At the r2SCAN level, the (100) surface of SiC (Cmc2$_{1}$, no. 36) shows a surface energy of 2.37 J/m2. In the lab, SiC (phase not stated) shows a mean surface energy of 2.8 J/m² (ceramic).
According to r2SCAN, the (10-1) surface of Lu2Hf3N6 (C2/m) has a surface energy of 1.33 J/m2.
At the r2SCAN level, the (101) surface of SmScS$_{3}$ (Pnma, no. 62) shows a surface energy of 0.78 J/m2.
At the r2SCAN level, the (110) surface of Sc$_{3}$In(AsO$_{4}$)$_{4}$ (P$\bar{4}$m2, no. 115) shows a surface energy of 0.92 J/m2.
According to r2SCAN, the (001) surface of BaTa$_{8}$C$_{8}$ (P$\bar{4}$2m, no. 111) has a surface energy of 0.41 J/m2.
According to r2SCAN, the (110) surface of Li$_{3}$La$_{3}$W$_{2}$O$_{12}$ (Ia$\bar{3}$d, no. 230) has a surface energy of 0.94 J/m2.
According to r2SCAN, the (111) surface of BaNiAs$_{2}$ (Cmcm, no. 63) (without spin polarization) has a surface energy of 0.62 J/m2.
At the r2SCAN level, the (10$\bar{1}$1) surface of Ti$_{2}$TaN$_{3}$ (P6$_{3}$/mmc, no. 194) shows a surface energy of 2.26 J/m2.
At the PBEsol level, the (0001) surface of AlB$_{2}$ (P6/mmm, no. 191) shows a surface energy of 1.33 J/m2.
According to r2SCAN, the (011) surface of K$_{7}$SrAl$_{8}$O$_{15}$N (P$\bar{1}$, no. 2) has a surface energy of 1.15 J/m2.
According to r2SCAN, the (010) surface of Mg16Cd7Sb2Te23 (P1) has a surface energy of 0.30 J/m2.
According to r2SCAN, the (101) surface of RuOs3P8 (P2/m) has a surface energy of 2.07 J/m2.
At the r2SCAN level, the (111) surface of Cu$_{2}$ThTi$_{2}$O$_{7}$ (Pnnm, no. 58) shows a surface energy of 1.06 J/m2.
At the r2SCAN level, the (102) surface of AcNiC$_{2}$ (Amm2, no. 38) (without spin polarization) shows a surface energy of 1.05 J/m2.
At the r2SCAN level, the (100) surface of K$_{3}$Nb$_{3}$O$_{6}$(BO$_{3}$)$_{2}$ (Pmc2$_{1}$, no. 26) (same orientation, cut at a different position) (remark: may be polar) shows a surface energy of 1.54 J/m2.
According to r2SCAN, the (11$\bar{2}$0) surface of AgZnAsO$_{4}$ (P6$_{3}$, no. 173) (remark: perhaps lowered by a distortion) has a surface energy of 0.65 J/m2.